Simulation summary

Crystal	Symmetry	Theory	Remark	NbCo–NbIr mixing energy (Pnma endmembers as reference) [meV/atom]
Nb₂CoIr	Pmn2₁, #31	r²SCAN	doubtful: the cell and its end members may not have kept one structure	16.21